DFT (PBE) gives the (100) surface of GeSi2 (I-4m2) (5.9 Å film, hydrogen-capped) a distance between the slab's top and bottom atomic planes, not counting H of 3.907 Å and a minimum interatomic distance excluding H atoms of 2.359 Å. TPSS gives a two-dimensional crystal of bismuth telluride (R-3m) (2 layers) a theoretical minimum direct band gap of 0.610 eV. As measured, bulk Bi2Te3 (R-3m) has a smallest direct gap of 0.18 eV. DFT (PBE) predicts that CdAg5Mg4 (P4/mmm) has a volume of 18.7 Å3/atom. LAK predicts that a sheet of WMoO6 (Amm2) (2 layers) has a theoretical energy gap of 0.00 eV. DFT (PBE) gives a (110) slab of orthorhombic tridymite (silica) (C2221) (13.2 Å film) an avg. NN distance rNN of 1.603 Å, a slab thickness between the outermost nuclei of 11.99 Å and a closest atom–atom distance of 1.545 Å. DFT (r2SCAN) gives the Ga2NP(11-20) surface (R3m) (7.0 Å film) an electron affinity of 4.20 eV. DFT (PBE) gives GaInN2 (P3m1) a lattice parameter a of 3.393 Å and a cell parameter along the c axis of 5.554 Å. DFT (PBEsol) gives the cadmium indium selenide(101) surface (I-42m) (15.9 Å film) (remark: doubtful: it includes the strain energy of another functional's geometry) a surface formation energy of 0.48 J m-2. DFT (r2SCAN) predicts that the neutral La vacancy in LaB5C (P4mm) (56-atom cell) has a density of electronic states g(E) within roughly 0.4 eV on either side of the Fermi level of 0.183 states/eV per atom. SevenNet-0+D3(BJ) (machine-learned potential) gives the neutral Sn vacancy (site 1 of 2) in Sn2GeSiO8 (Cmm2) (24-atom cell, from the pure elements) a formation enthalpy of 10.95 eV. DFT (PBEsol) predicts that the (100) surface of TiPtSi2 (Pmn21) (8.1 Å film) has a density of electronic states g(E) within roughly 0.2 eV on either side of the Fermi level of 0.503 states/eV per atom. DFT (PBE) gives the delafossite RhCuO2(10-10) surface (5.4 Å film) a surface formation energy of 1.44 J m-2. PBE+D3(BJ) predicts that a neutral S vacancy (site 2 of 4) in NbW2MoS8 (P-6m2) (36-atom cell) has a density of electronic states g(E) within roughly 0.4 eV on either side of the Fermi level of 0.213 states/eV per atom. DFT (LDA) gives a two-dimensional crystal of BiSbSeTe2 (R3m) (2 layers) a theoretical minimum direct band gap of 0.466 eV. DFT (r2SCAN) predicts that IrTi3Si4 (Pm) has a formation energy from the elements of -0.65 eV atom⁻¹. DFT (r2SCAN) gives cubic MnZrF6 (Fm-3m) a theoretical largest energy gap near the Fermi level of 3.448 eV and a theoretical HOMO-LUMO gap of 3.448 eV. DFT (PBEsol) gives the rocksalt cadmium sulfide(110) surface (5.7 Å film) an avg. NN distance rNN of 2.655 Å, a slab thickness between the outermost nuclei of 3.781 Å and a closest atom–atom distance of 2.622 Å. DFT (PBE) gives the K2NiF4-type barium orthostannate(001) surface (19.9 Å film) an ionization potential (IP) of 3.29 eV. DFT (PBE) predicts that a vanadium dopant on a W site in WGeSi (I4mm) (1 in 9) has a lattice parameter a of 3.280 Å, a cell parameter along the c axis of 8.079 Å, an avg. dopant–NN distance (10 neighbors) of 2.658 Å and a lattice volume change on a per-atom basis of -0.490 %. hybrid DFT (HSE06) gives the Al2NP(11-20) surface (R3m) (5.2 Å film) an ionization potential (IP) of 5.77 eV. DFT (PBEsol) predicts that zincblende gallium bismuthide has a lattice parameter a of 6.327 Å, a mass density of 7.311 g/cc, an avg. NN distance rNN of 2.739 Å and a closest atom–atom distance of 2.739 Å. SCAN gives the SiSn(100) surface (Imm2) (8.4 Å film, hydrogen-capped) an ionization potential (IP) of 4.70 eV. DFT (PBE) predicts that the zincblende gallium nitride(110) surface (F-43m) (20.7 Å film) (remark: doubtful: it includes the strain energy of another functional's geometry) has a surface formation energy of 1.82 J m-2. PW91 gives the SnSiO4(100) surface (P-421m) (9.1 Å film) (remark: doubtful: it includes the strain energy of another functional's geometry) a surface formation energy of 0.80 J m-2. r2SCAN+rVV10 predicts that Zr2Sc4VTe2 (Amm2) (remark: doubtful: it includes the strain energy of another functional's geometry) has a formation energy from the elements of -0.62 eV atom⁻¹. DFT (PBE) predicts that a neutral C interstitial in C16 Zr2Ni (I4/mcm) (24-atom cell) has a maximum atomic displacement in the host lattice of 0.423 Å. LDA (VWN) predicts that the alpha-iron(111) surface (12.2 Å film) has a density of electronic states g(E) within roughly 0.2 eV on either side of the Fermi level of 1.238 states/eV per atom, a spin polarisation in the vicinity of the Fermi level of 16.11 % and a maximum local spin moment of 2.741 Bohr magnetons. SevenNet-l3i5 (machine-learned potential) gives K2SeBr3Cl3 (R-3m) (remark: doubtful: it includes the strain energy of another functional's geometry) a formation energy from the elements of -1.05 eV atom⁻¹. PET-MAD-S 1.6+D3(BJ) (machine-learned potential) predicts that In2SeS (Cm) has a volume of 25.0 Å3/atom. optB88-vdW gives the Tl2Au(101) surface (I4/mcm) (6.8 Å film) (remark: doubtful) a density of electronic states g(E) within roughly 0.2 eV on either side of the Fermi level of 0.483 states/eV per atom. revPBE gives a sheet of AlIn4GaTe3Se3 (remark: doubtful) an electron affinity of 3.56 eV. DFT (PBEsol) gives Ge18SnC5 (P31m) a volume of 18.3 Å3/atom.